Calculated properties

- V_O–H complex near the a-HfO2/1L-MoS2 interface, within non-crystalline HfO2, 1.1 Å from interface no. 1: HSE06+D3(BJ) (remark: one site in one model; the passivant doesn't stay bonded at the defect; this method missed its lab check) Fermi-contact term A_iso for Mo-95, atom of highest spin density, q = +2 -20.1 MHz